Computed values

Pb2CaCl6 (space group I4/mmm) was studied in PBE, where its hole mass (harmonic mean over directions) equals 2.246 m_e.

Within PBE, AlBP2 (space group P3m1) (-2% biaxial strain parallel to (0001)) is found to have a hole mass (harmonic mean over directions) of 0.436 m_e.

Within LDA, CdSnO2 (space group P4mm) is found to have a hole mass (harmonic mean over directions) of 0.640 m_e.

A free-standing 2D crystal of nickel(II) metavanadate (NiV2O6) (strained +1% along both in-plane axes) was studied in PBEsol+U (remark: doubtful), where its hole mass (harmonic mean over directions) equals 2.314 m_e.